DFT-r2SCAN predicts that a (110) slab of Mo2C (Pnnm) (10.4 Å thin film) has a work function of 3.90 eV. Measurements on Mo2C (phase not stated) find a work function of 4.74 eV.
DFT-r2SCAN predicts that the (100) surface of Mn2Pd6Ag (C2/m) (16.4 Å film) (remark: not the ground state) has a work function of 4.33 eV.
DFT-r2SCAN gives a (001) slab of Cu2Pd3 (P4/mmm) (9.0 Å thin film) a work function of 5.05 eV.
optB88-vdW gives the (11-20) surface of HfZrB4 (P6/mmm) (7.9 Å film) a work function of 4.44 eV.
DFT-HSE06 predicts that a (10-10) slab of SnIrLa (P-62m) (6.4 Å thin film) has a work function of 2.44 eV.
DFT-r2SCAN predicts that a (010) slab of CoZr2Si2 (C2/m) (3.8 Å thin film) has a work function of 4.22 eV.
DFT-PBEsol predicts that a (10-10) slab of Ni7Ti5 (P-3m1) (4.1 Å thin film) has a work function of 4.19 eV.
BEEF-vdW predicts that a (001) slab of CuAg4 (C2/m) (11.4 Å thin film) (remark: doubtful: the k-mesh, or the interpolation on it, may be too coarse) has a work function of 4.38 eV.
HISS predicts that a (001) slab of Sn2Pd8Pt (Immm) (5.9 Å thin film) has a work function of 4.87 eV.
DFT-HSE06 predicts that a (001) slab of Pd3Se4 (C2/m) (11.1 Å thin film) has a work function of 5.49 eV.
DFT-r2SCAN predicts that the (10-10) surface of AgCuNiSn (R-3m) (6.3 Å film) has a work function of 4.54 eV.
DFT-r2SCAN gives a (10-11) slab of In2Ta3Se6 (R32) (15.1 Å thin film) a work function of 4.12 eV.